Ba1 Hf1 O6 Sn1 Sr1 (space group F-43m); derived from HSE06, and from the study of self-trapping (r2SCAN, with the carrier's self-interaction removed), with any spin-orbit correction; computed electron polaron level relative to the valence band maximum, with any spin-orbit correction to Eg: 4.03 eV